{"compound": "MgPd", "space_group": "P4/mmm", "method": "isotropic Eliashberg theory in r²SCAN", "superconducting temperature by isotropic Eliashberg theory in r2SCAN [K]": 0.0}
{"compound": "Y8P4S3", "space_group": "C2/m", "method": "DFT (r2SCAN)", "volume [Å³/atom]": 23.3}
{"compound": "Ni2Mo3O8", "space_group": "P63mc", "method": "derived from displacements and Berry phases for the dielectric response (r²SCAN+U)", "mean frequency of the polar vibrations [cm⁻¹]": 371}
{"compound": "Ba3P14", "space_group": "P21/c", "method": "hybrid DFT (HSE06)", "calculated band gap [eV]": 2.45}